PBEsol gives an isolated sheet of Sn₃PbS₂Se₂ (under an in-plane biaxial strain of -0.75%) a mean NN distance of 2.660 Å, a height difference Δz between the highest and lowest atoms of 2.877 Å, a shortest Pb–X distance (X in the first shell) of 2.680 Å and a d_max from Pb to its first coordination shell of 3.018 Å.

MACE-MPA-0 (machine-learned potential) predicts that rhombohedral scandium gallium aluminum selenide Sc₂GaAlSe₆ [R3, #146] has a bulk elastic modulus of 47 GPa.

PBEsol gives rhombohedral cadmium zinc selenide CdZnSe₂ [R3m, #160] (under biaxial strain of +1% in the (0001) plane) a volume of 25.5 Å³ per atom.

LDA predicts that ZrMoTe8 [P422] (remark: doubtful: it includes the strain energy of another functional's geometry) has a ΔH_f of -0.34 eV per atom.

r2SCAN predicts that rhombohedral lithium hafnium oxide Li₈HfO₆ [R3̄, #148] (under biaxial strain of +3.6% in the (0001) plane) (remark: doubtful) has an electron effective mass of 0.67 mₑ.

PBEsol+D3 predicts that tetragonal sodium silver oxide NaAgO [I4/mmm, #139] has a theoretical minimum direct band gap of 1.406 eV.

LDA gives MnZn3 [Pm-3m] a magnetic moment per atom of 0.44 Bohr magnetons per atom.

r2SCAN gives hexagonal Cd-Ce-Pd compound CdCePd [P6̄2m, #189] (remark: doubtful) a magnetic moment per atom of 0.32 Bohr magnetons per atom.